{"compound": "amorphous InGaZnO4 (cooled at 3 K/ps)", "system": "Zn atom (bonded to 4 O at 1.93 to 2.00 Å), defect-free, quenched sample 4", "method": "LAK on r2SCAN geometries", "remark": "such values missed their lab check; a learned potential made the glass", "C_Q (e²qQ/h) of ⁶⁷Zn [MHz]": -20.9}